Computed values

rev-vdW-DF2 on r2SCAN+rVV10 geometries run on a-SnO2, reaction Sn-O + H2O → Sn-OH + H-O of one molecule with one Sn-O bond, attack at the Sn of one SnO5 unit, 1.97 Å bond picked for low final-state energy, leaving O shared by 2 Sn with a bridging angle of 142° (remark: not checked against measurements; a learned potential made the glass; other bonds change too; the search is unsure in glasses with a metal) finished: energy of the molecule beside the bond before it reacts (relative to the free gas and the empty glass) = -0.34 eV
r2SCAN+rVV10 run on a-GeO2, reaction Ge-O + CH3OH → Ge-OCH3 + H-O of one molecule with one Ge-O bond, attack at the Ge of one GeO4 unit, 1.77 Å bond picked for low final-state energy, leaving O shared by 2 Ge with a bridging angle of 111° (remark: not checked against measurements; a learned potential made the glass; other bonds change too) finished: energy of the molecule beside the bond before it reacts (relative to the free gas and the empty glass) = -1.05 eV
rev-vdW-DF2 on r2SCAN+rVV10 geometries run on a-InGaZnO4, reaction Ga-O + NH3 → Ga-NH2 + H-O of one molecule with one Ga-O bond, at one typical 1.84 Å bond of the attacked GaO4 unit, leaving O shared by 2 Ga and 1 Zn, its other bonds at 115° and 122° to this one (remark: not checked against measurements; a learned potential made the glass; other bonds change too; the search is unsure in glasses with a metal; includes a lasting rearrangement of the glass) finished: energy of the molecule beside the bond before it reacts (relative to the free gas and the empty glass) = 1.43 eV
rev-vdW-DF2 on r2SCAN+rVV10 geometries run on a-CaMgSi2O6, reaction Ca-O + NH3 → Ca-NH2 + H-O of one molecule with one Ca-O bond, at one typical 2.41 Å bond of the attacked CaO7 unit, leaving-group O attached to 1 Si and 3 Ca, its other bonds at 98°, 101° and 161° to this one (remark: not checked against measurements; a learned potential made the glass; other bonds change too; the search is unsure in glasses with a metal; includes a lasting rearrangement of the glass) finished: energy of the molecule beside the bond before it reacts (relative to the free gas and the empty glass) = 0.14 eV
r2SCAN on r2SCAN+rVV10 geometries run on methyl-terminated OSG (SiCOH) with Me/Si ≈ 0.33 (Si30C10O55H30 cell), reaction Si-CH3 + H2S → Si-SH + CH4 of one molecule with one Si-CH3 bond, scission of one 1.84 Å bond chosen for its low-energy product, with 3 O and 1 C around the attacked silicon and 3 H and 1 Si around the leaving carbon, whose other bonds lie 110°, 111° and 112° from it (remark: not checked against measurements; the glass is a bond-switching model) finished: energy of the molecule beside the bond before it reacts (relative to the free gas and the empty glass) = -0.22 eV
r2SCAN+rVV10 run on a-C:H (36 at.% H, C96H54), reaction C=C + NH3 → C(NH2)-CH of one molecule with one C=C bond, at one 1.36 Å bond picked for a low transition state, with the attacked C bonded to 3 C, and the double bond's other C to 3 C at angles of 117° and 124° to the bond (remark: not checked against measurements; the glass is a bond-switching model) finished: energy of the molecule beside the bond before it reacts (relative to the free gas and the empty glass) = 0.57 eV
r2SCAN on r2SCAN+rVV10 geometries run on amorphous GeSe2, reaction Se-Se + CH3OH → Se-OCH3 + H-Se of one molecule with one Se-Se bond, at one 2.34 Å bond picked as typical, with the attacked Se bonded to 1 Se and 1 Ge, and the leaving Se to 1 Se and 1 Ge at an angle of 98° to the bond (remark: not checked against measurements; a learned potential made the glass; counted from a lower form of the glass) finished: energy of the molecule beside the bond before it reacts (relative to the free gas and the empty glass) = -0.21 eV
r2SCAN on r2SCAN+rVV10 geometries run on amorphous Y2O3, reaction Y-O + H2 → Y-H + H-O of one molecule with one Y-O bond, at one 2.32 Å bond picked for a low transition state, with the attacked Y bonded to 6 O, and the leaving O to 3 Y at angles of 96° and 131° to the bond (remark: not checked against measurements; a learned potential made the glass; other bonds change too; the search is unsure in glasses with a metal) finished: energy of the molecule beside the bond before it reacts (relative to the free gas and the empty glass) = 0.28 eV
rev-vdW-DF2 on r2SCAN+rVV10 geometries run on amorphous hydrogenated silicon-rich nitride (SiN:H) with 13 atomic percent hydrogen (simulation cell Si52N56H16), reaction Si-H + HCl → Si-Cl + H2 of one molecule with one Si-H bond, at one Si–H bond of length 1.48 Å chosen for a low saddle-point energy, with nearest neighbours 1 H and 3 N for the attacked atom and 1 Si for the leaving atom (remark: not checked against measurements; the glass is a bond-switching model) finished: energy of the molecule beside the bond before it reacts (relative to the free gas and the empty glass) = -0.34 eV
r2SCAN on r2SCAN+rVV10 geometries run on Si30B8O72 glass (a borosilicate with cation ratio B:Si = 4:15), reaction Si-O + HCl → Si-Cl + H-O of one molecule with one Si-O bond, at one 1.62 Å bond selected for a low transition-state energy, attacked Si coordinated by 4 O, leaving O by 1 B and 1 Si, Si–O–B angle 136° (remark: not checked against measurements; the glass is a bond-switching model) finished: energy of the molecule beside the bond before it reacts (relative to the free gas and the empty glass) = -0.08 eV
r2SCAN on r2SCAN+rVV10 geometries run on a-La2Si2O7, reaction Si-O + H2 → Si-H + H-O of one molecule with one Si-O bond, single site picked for low TS energy, d(Si–O) = 1.63 Å, attacked Si coordination 4 O, leaving O coordination 1 Si + 2 La, angles to the bond at that O = 99°, 124° (remark: not checked against measurements; a learned potential made the glass; other bonds change too; the search is unsure in glasses with a metal; includes a lasting rearrangement of the glass) finished: energy of the molecule beside the bond before it reacts (relative to the free gas and the empty glass) = 0.96 eV
r2SCAN on r2SCAN+rVV10 geometries run on hydrogen-free a-SiOC containing 9 at.% carbon (Si42C10O64 cell), reaction Si-O + CH3OH → Si-OCH3 + H-O of one molecule with one Si-O bond, single reaction site picked for a low TS: breaking bond 1.67 Å, first shell of attacked Si 4 O, first shell of leaving O 2 Si, angle at leaving atom 158° (remark: not checked against measurements; the glass is a bond-switching model; other bonds change too) finished: energy of the molecule beside the bond before it reacts (relative to the free gas and the empty glass) = -0.81 eV
rev-vdW-DF2 on r2SCAN+rVV10 geometries run on borophosphosilicate glass (BPSG) with 3 B and 2 P atoms per 14 Si atoms (Si28B6P4O75 cell), reaction P-O + H2S → P-SH + H-O of one molecule with one P-O bond, at one 1.58 Å bond between the attacked P (bonded to 4 O) and the leaving O (bonded to 1 P and 1 Si, bond angle 131°), selected for its low transition state (remark: not checked against measurements; the glass is a bond-switching model) finished: energy of the molecule beside the bond before it reacts (relative to the free gas and the empty glass) = -0.46 eV
rev-vdW-DF2 on r2SCAN+rVV10 geometries run on a-Nb2O5, reaction Nb-O + H2S → Nb-SH + H-O of one molecule with one Nb-O bond, site selected as typical, Nb–O distance 2.01 Å, first shell of 5 O for the attacked Nb and 2 Nb for the leaving O, Nb–O–Nb = 141° (remark: not checked against measurements; a learned potential made the glass; other bonds change too; the search is unsure in glasses with a metal) finished: energy of the molecule beside the bond before it reacts (relative to the free gas and the empty glass) = 0.03 eV
PBE0-D3(BJ) on r2SCAN+rVV10 geometries run on amorphous As2Se3, reaction As-As + HF → As-F + H-As of one molecule with one As-As bond, at one 2.51 Å bond picked as typical, with the attacked As bonded to 2 Se and 1 As, and the leaving As to 2 Se and 1 As at angles of 94° and 101° to the bond (remark: not checked against measurements; a learned potential made the glass) finished: energy of the molecule beside the bond before it reacts (relative to the free gas and the empty glass) = -0.20 eV
PBE0-D3(BJ) on r2SCAN+rVV10 geometries run on a-GeS2, reaction Ge-S + HBr → Ge-Br + H-S of one molecule with one Ge-S bond, site selected as typical, Ge–S distance 2.21 Å, first shell of 4 S for the attacked Ge and 2 Ge for the leaving S, Ge–S–Ge = 98° (remark: not checked against measurements; a learned potential made the glass) finished: energy of the molecule beside the bond before it reacts (relative to the free gas and the empty glass) = 0.29 eV